Computed values

Crystal & Case & Functional & Remark & Result \\
\hline
a single Cu adatom on Rh(111) under 3% of biaxial tension & - & DFT (PBEsol) & - & distance to the closest Rh atom at the transition state for the easiest surface hop 2.39 Å; vertical distance above the clean surface's outermost atom at the saddle of the minimum-barrier hop 1.86 Å; Bader charge at the transition state of the lowest-barrier hop 0.16 e; adatom local spin magnetic moment, magnitude, by Hirshfeld analysis at the saddle of the minimum-barrier hop 0.00 μB \\
gas-phase dissociation NEt3 → CH3CHN(CH2CH3)2 + H & parent molecule: triethylamine & CCSD(T)//ωB97X-D3(BJ) & not checked against measurements & bond dissociation energy (BDE) at 0 K 3.83 eV \\
polar o-phase of HfO$_2$ (Pca2₁) & (111) film, biaxial strain ε = +1%, uniform switching, spacer layer becoming polar and polar layer becoming spacer & DFT (PBEsol) & not checked against measurements & polarisation switching barrier 78.2 meV per formula unit; c-axis spontaneous polarization, half the polarization change on switching 52.1 μC/cm2 \\
gaseous Si3H8 & name: trisilane & binary-encounter-Bethe (BEB) theory on Hartree-Fock orbitals with an ωB97M-V threshold & not checked against measurements & rate coefficient for ionization by electron impact (Maxwell–Boltzmann distribution, k_BT_e = 2 eV) 3.3e-16 m³/s; rate coefficient for ionization by electron impact (Maxwell–Boltzmann distribution, k_BT_e = 3 eV) 2.9e-15 m³/s; rate coefficient for ionization by electron impact (Maxwell–Boltzmann distribution, k_BT_e = 5 eV) 2e-14 m³/s; rate coefficient for ionization by electron impact (Maxwell–Boltzmann distribution, k_BT_e = 10 eV) 1e-13 m³/s \\
substrate-free Hf$_{0.5}$Zr$_{0.5}$O$_2$ film with a thickness of 5 cation layers, cut parallel to the (111) plane of the polar Pca21 crystal & [001] polar axis, Hf and Zr on alternating atomic planes, H$_2$O adsorbed on both surfaces at 4 per 45 Å² each & r2SCAN+rVV10 & not checked against measurements & avg. O bond length (O CN = 3, positive polar face) 2.11 Å; mean QTAIM charge of O with 3 nearest-neighbour cations at the polarisation's positive face -1.32 e; avg. O bond length (O CN = 4, positive polar face) 2.19 Å; mean QTAIM charge of O with 4 nearest-neighbour cations at the polarisation's positive face -1.34 e; avg. OH–cation bond length (OH bound to 1 cation, positive polar face) 2.14 Å; average QTAIM charge of OH with 1 cation neighbor at the surface with positive polarization charge -0.71 e \\
amorphous MoO$_3$, OH coverage 4.1 nm⁻² (native MoOx model) & reaction Hf(OtBu)4 → Hf(OtBu)3* + OtBu* (Hf(OtBu)4 = tetrakis(tert-butoxo)hafnium), lateral cell area: 1.46 nm² & HSE06-D3(BJ)//r2SCAN+rVV10 & r2SCAN+rVV10 missed its lab check on barriers; from a constrained structure, not a true saddle; one patch of a glass that a learned potential made & reaction barrier from the adsorbed state -0.01 eV; TS energy relative to separated reactants -1.05 eV \\
cyclo[C(CH2CH3)CH2CH2CH2CH] adsorbed on Ir(211) & - & detailed balance with unit sticking on rev-vdW-DF2 & this method missed its lab check on binding energies & log10 k$_{des}$(200 °C) in s⁻¹ -6.9; log10 k$_{des}$(300 °C) in s⁻¹ -2.5; log10 k$_{des}$(400 °C) in s⁻¹ 0.5 \\
an antiparallel bilayer of HfSe2 in AbC AcB stacking & at +4% biaxial strain, sites lettered from the bottom, anions in capitals & rev-vdW-DF2 with spin-orbit coupling & not checked against measurements & atom-averaged electrostatic potential of the upper layer minus that of the lower layer 37.2 mV \\
gas-phase reaction Mo(acac)3 → Mo(acac)2(CH3) + CH3C(O)CHCO & acac: acetylacetonate & transition-state theory on ωB97M(2)//PBE0-D3(BJ) with Lindemann falloff & the same calculation in ωB97M-V missed its lab check on main-group rates; the saddle lies below the separated products; a bond opens before this saddle, over an unknown barrier & upper-limit log10 k (k in s⁻¹) at 300 °C with 100 Pa of N$_2$ as bath gas -10.4 \\
gaseous Rh(hfac)(CO) & name: carbonyl(hexafluoroacetylacetonato)rhodium & binary-encounter-Bethe (BEB) theory on Hartree-Fock orbitals with an ωB97M-V threshold & not checked against measurements; Hartree-Fock's electronic state may differ from DFT's & peak total electron-impact ionisation cross-section 22.9 Å²; electron energy at the peak of the ionisation cross section 105 eV \\
gas-phase ion-pair formation e⁻ + Ru(allyl)(CO)3 → Ru(CO)3⁻ + allyl⁺ + e⁻ & - & PBE0-D3(BJ)//ωB97X-D3(BJ) & not checked against measurements & thermochemical onset at 0 K 8.95 eV \\
amorphous In-Ga-Zn-O (In:Ga:Zn = 3:1:1) & O atom (bonded to 3 In; 2.71 Å from the defect) at interstitial H (charge -1; as a hydroxyl; nearest metals In at 2.5 Å, Zn at 2.7 Å, In at 2.7 Å, In at 2.8 Å and In at 3.1 Å) & DFT (r2SCAN) & not checked against measurements; a learned potential made the glass; it may ionize in a larger cell; metals trap two of the electrons, and in HSE06 such forms are almost never as stable as charge +1; includes a lasting rearrangement of the glass; without the cell's charged background, about 0.2 eV higher per unit of positive charge; with the core hole its sign may differ & initial-state chemical shift of the O 1s binding energy from its mean in the defect-free film -0.32 eV; initial-state O 1s core-level binding energy shift relative to the same atom in the defect-free structure -0.05 eV \\
5-layer MoS$_2$ slab with the stacking sequence AbA-CaC-AbA-CaC-AbA & atomic planes listed from the bottom, A/B/C for anions and a/b/c for cations & HSE06-D3(BJ) on r2SCAN+rVV10 geometries & not checked against measurements & electrostatic potential jump from the vacuum below to the vacuum above 0.0 mV; perpendicular 2D polarization P$_⊥$ (positive from bottom to top) 0.000 pC/m \\
rutile GeO$_2$ & complex formed by substitutional Si on the Ge site and a vacancy on the Ge sublattice, energetically preferred configuration in each charge state & DFT (r2SCAN) & not checked against measurements & relaxation volume in charge state -3 with the Fermi level at the valence band maximum 3.6 Å³; Ω$_{rel}$ for q = -3 with E$_F$ at the conduction-band minimum -21.1 Å³ \\
*CH$_3$N → *CH$_3$ + *N on Mo$_3$Si(110) (Si-terminated) & - & RPBE//rev-vdW-DF2 & not checked against measurements & Δ$_r$E for separately adsorbed species 0.16 eV \\
the reaction AlCpI2* → AlI2* + (Cp)* on Al/Ir-terminated IrAl(110) & - & harmonic transition-state theory on rev-vdW-DF2 & this method missed its lab check on barriers; further bonds break past the saddle & log10 k$_f$(200 °C) in s⁻¹ 5.8; log10 k$_f$(300 °C) in s⁻¹ 7.2; log10 k$_f$(400 °C) in s⁻¹ 8.1; log10 of the backward rate constant in site⁻¹ s⁻¹ at 300 °C and unit coverages 8.5; log10 of the fraction of gas-phase collisions with the surface that lead to reaction at 300 °C 0.0 \\